With r2SCAN+rVV10, we obtain for a shorted capacitor of polar (Pca21) Hf0.5Zr0.5O2 (001) between Ta-ended TaN(111) electrodes (8 cation planes thick, ordered alloy, rock-salt TaN strained to fit the film, abrupt single-domain model, polarization counted from cubic fluorite, with 1/2 O removed for each outermost cation at its top interface, polarized toward the top interface, at the interface that the polarization points away from) (remark: not checked against measurements; an electrode reconstructed) a density of atomic contacts across the interface between film-side O and electrode-side Ta of 22.7 per nm², a d_min(O_film–Ta_electrode) of 2.12 angstrom, a mean separation of film O and electrode Ta atoms in contact across the interface of 2.19 angstrom, a density of atomic contacts across the interface between film-side Zr and electrode-side Ta of 13.9 per nm², a d_min(Zr_film–Ta_electrode) of 2.92 angstrom and a mean separation of film Zr and electrode Ta atoms in contact across the interface of 3.44 angstrom.